Relaxed structures from a DFT study of Ruddlesden-Popper Ba4Zr3O10; (001) film at 0% biaxial strain

They can include metastable forms, forms that only their symmetry keeps from distorting, and reference structures, such as a clean host or a free molecule. Many lattices were held, and may come from another functional. Learned potentials proposed many of the starting structures, and made any amorphous part.

A crystal, started in the Ruddlesden–Popper n = 3 structure (Ba4Zr3O10), relaxed in PBEsol while clamped as a (001) film:
{"group": "I4/mmm", "cell": {"a": 4.182, "c": 30.01}, "sites": [["Ba", "4e", 0, 0, 0.069], ["Ba", "4e", 0, 0, 0.2036], ["O", "4c", 0, 0.5, 0], ["O", "4e", 0, 0, 0.2905], ["O", "4e", 0, 0, 0.4303], ["O", "8g", 0, 0.5, 0.1392], ["Zr", "2b", 0, 0, 0.5], ["Zr", "4e", 0, 0, 0.3598]]}

A crystal, started in the Ruddlesden–Popper n = 3 structure (Ba4Zr3O10), relaxed in PBEsol while clamped as a (001) film:
{"group": "Cmce", "cell": {"a": 5.915, "b": 29.985, "c": 5.915}, "sites": [["Ba", "8f", 0, 0.069, 0.5002], ["Ba", "8f", 0, 0.2037, 0.495], ["O", "8e", 0.25, 0.0033, 0.25], ["O", "8e", 0.25, 0.1362, 0.25], ["O", "8e", 0.25, 0.1422, 0.75], ["O", "8f", 0, 0.0696, 0.9762], ["O", "8f", 0, 0.2094, 0.0228], ["Zr", "4a", 0, 0, 0], ["Zr", "8f", 0, 0.1401, 0.9996]]}

A crystal, started in the Ruddlesden–Popper n = 3 structure (Ba4Zr3O10), relaxed in r2SCAN+rVV10 while clamped as a (001) film:
{"group": "I4/mmm", "cell": {"a": 4.193, "c": 30.173}, "sites": [["Ba", "4e", 0, 0, 0.0689], ["Ba", "4e", 0, 0, 0.2038], ["O", "4c", 0, 0.5, 0], ["O", "4e", 0, 0, 0.2909], ["O", "4e", 0, 0, 0.4305], ["O", "8g", 0, 0.5, 0.1389], ["Zr", "2b", 0, 0, 0.5], ["Zr", "4e", 0, 0, 0.3601]]}

A crystal, started in the Ruddlesden–Popper n = 3 structure (Ba4Zr3O10), relaxed in LDA while clamped as a (001) film:
{"group": "Cmce", "cell": {"a": 5.869, "b": 29.733, "c": 5.869}, "sites": [["Ba", "8f", 0, 0.0691, 0.5001], ["Ba", "8f", 0, 0.2038, 0.4948], ["O", "8e", 0.25, 0.004, 0.25], ["O", "8e", 0.25, 0.1356, 0.25], ["O", "8e", 0.25, 0.1427, 0.75], ["O", "8f", 0, 0.0697, 0.9716], ["O", "8f", 0, 0.2096, 0.0262], ["Zr", "4a", 0, 0, 0], ["Zr", "8f", 0, 0.1401, 0.9996]]}
